DFT results

Crystal; Symmetry; Theory; abs(CQ) for Cu [MHz]; Highest ν_NQR(Cu) [MHz]; Electric field gradient (EFG) Vzz at aluminum nuclei [×10²¹ V/m²]; Asymmetry parameter of the electric field gradient at Al; abs(CQ) for Al [MHz]; Highest ν_NQR(Al) [MHz]
AlCuLaPt₂; I-4m2, No. 119; r2SCAN; 2.21; 1.10; -0.84; 0.00; 2.97; 0.890